Simulation summary

When a neutral vacancy on the Se sublattice in a sheet of WSSe (36-atom simulation cell, biaxially strained in-plane by -1%, relative to the pure elements) is calculated with DFT-LDA (remark: doubtful: it includes the strain energy of another functional's geometry), the defect formation energy is 2.78 eV.
When a neutral vacancy on the O sublattice (site 1 of 4) in K<sub>3</sub>Ta<sub>2</sub>NbO<sub>9</sub> (P4/mmm, No. 123) (30-atom cell, chemical potentials of the pure elements) is calculated with DFT (PBEsol), the defect formation energy is 6.06 eV.
When a neutral P-on-As antisite defect in Ga<sub>2</sub>AlP<sub>2</sub>As (Cm, No. 8) (36-atom cell, chemical potentials of the pure elements) is calculated with DFT (PBEsol), the defect formation energy is -0.20 eV.
We ran r2SCAN+SOC on a neutral Sb vacancy (site 2 of 5) in In2Ga4AsSb5 (Pm) (24-atom cell, from the pure elements) (remark: doubtful: it includes the strain energy of another functional's geometry) and found that its defect formation energy is 2.97 eV.
When the neutral Sb self-interstitial in In<sub>6</sub>As<sub>5</sub>Sb (Pm, No. 6) (24-atom cell, chemical potentials of the pure elements) is calculated with r2SCAN+SOC (remark: doubtful: it includes the strain energy of another functional's geometry), the defect formation energy is 3.28 eV.
When a neutral vacancy on the S sublattice (site 2 of 2) in Zn<sub>6</sub>S<sub>2</sub>Se<sub>3</sub>Te (Pm, No. 6) (24-atom cell, chemical potentials of the pure elements) is calculated with r2SCAN meta-GGA, the defect formation energy is 4.04 eV.
We ran DFT (PBEsol) on a neutral Co-on-Ni antisite defect in FeCo<sub>2</sub>NiB<sub>2</sub> (Cm, No. 8) (36-atom cell, chemical potentials of the pure elements) and found that its defect formation energy is -0.14 eV.
When a neutral vacancy on the Ga sublattice (site 4 of 5) in Ga<sub>5</sub>AlAs<sub>4</sub>Sb<sub>2</sub> (P1, No. 1) (24-atom cell, chemical potentials of the pure elements) is calculated with r2SCAN meta-GGA (remark: doubtful), the defect formation energy is 3.33 eV.
When the neutral Zr self-interstitial in HfZrSe<sub>4</sub> (P-3m1, No. 164) (24-atom cell, chemical potentials of the pure elements) is calculated with PBE+D3(BJ), the defect formation energy is -1.71 eV.
When a neutral vacancy on the Zn sublattice in ZnInAlO<sub>4</sub> (R3m, No. 160) (49-atom cell, chemical potentials of the pure elements) is calculated with PET-OMat-S (machine-learned potential), the defect formation energy is 5.54 eV.
We ran DFT-LDA on a neutral vacancy on the N sublattice (next to 2 Al and 4 Ga) in GaAlN<sub>2</sub> (P4/mmm, No. 123) (32-atom supercell at +0.8% equibiaxial strain parallel to (001), pure elements as reservoirs) (remark: doubtful: it includes the strain energy of another functional's geometry) and found that its defect formation energy is 3.97 eV.
We ran DFT-LDA on a neutral Te-on-Se antisite defect in Zn<sub>2</sub>SeTe (R3m, No. 160) (biaxial ε<sub>∥</sub> = +0.5% in (0001) ({111} in cubic indices), 28 atoms/cell, μ<sub>i</sub> from the pure elements) and found that its defect formation energy is 0.36 eV.
When a neutral vacancy on the Al sublattice (site 2 of 5) in WMoAl<sub>10</sub> (P312, No. 149) (36-atom cell, chemical potentials of the pure elements) is calculated with PET-MAD-S 1.6 (machine-learned potential), the defect formation energy is 1.66 eV.
We ran DFT-LDA on the neutral O interstitial in 2H-InSe (P6<sub>3</sub>/mmc, No. 194) (-4.5% biaxial (0001) strain, 32-atom supercell, In-rich conditions) (remark: doubtful: it includes the strain energy of another functional's geometry) and found that its defect formation energy is -0.44 eV.
We ran r2SCAN+D3(BJ) on a neutral W vacancy (site 3 of 4) in W2SeTe3 (Pm) (24-atom cell, from the pure elements) and found that its defect formation energy is 2.00 eV.
When the neutral Li interstitial in 2H-SnS<sub>2</sub> (27-atom simulation cell, S-rich chemical potentials) is calculated with PBE+D3(BJ), the defect formation energy is -1.67 eV.